First-principles data

Formula	Space group	Method	Frequency of the lowest Γ-point optical mode (negative values denote imaginary frequencies) [cm^-1]
Ti2VO4	Fdd2	GGA-PBEsol	-172.8
hexagonal SnTa4C2As	P-6m2	PET-MAD-S 1.6 (machine-learned potential)	60.56
TiNi3	I4/mmm	MEAM (force field)	146.3
orthorhombic Zn5Rh6B	Immm	GGA-PBEsol	59.47